zinc-blende ZnS, Al at an interstitial site / DFT (r2SCAN) (remark: the guest may have taken a host atom's site; this charge state isn't settled) / Bader charge of the Al atom (defect charge +3) 2.37 e / Bader charge of the Al atom (defect charge +1) 2.28 e
Al_N in the TiN(001)/a-Ta2O5/TiN(001) stack with 5.2 excess O per nm², site 1.5 Å from the electrode's outer plane (interface 1), 5 Ti neighbours, 8.6×10¹³ /cm² / hybrid DFT (HSE06) (remark: one site in one model; the defect moves or rebonds away from this site) / Bader charge of the Al atom 1.74 e
6-coordinate surface site on α-AlF3(01-12), top Al atom (originally bonded to 6 F) carrying 3 CH3 (the surface has 3 F fewer), 1.92 nm² surface cell / r2SCAN+rVV10 / Bader charge of the Al atom 2.44 e / total Bader charge of the ligands -2.20 e / outward displacement of the Al atom 1.72 Å / length of the Al atom's shortest bond to the surface 1.81 Å / number of the Al atom's remaining bonds to the surface 1